Σ3 (111)[1-10] symmetric tilt grain boundary in bcc Mo, 0 K tensile test along the boundary normal without Poisson contraction, 30-site bicrystal, smallest width 4.5 Å, boundary separation 14 Å, cutoff energy 450 eV, strain referenced to the pristine bicrystal length, tensile positive by RPBE (remark: not fully relaxed) => normal traction at 21.75% strain 22.1 GPa, normal traction at 22.5% strain 23.5 GPa, normal traction at 24% strain 22.9 GPa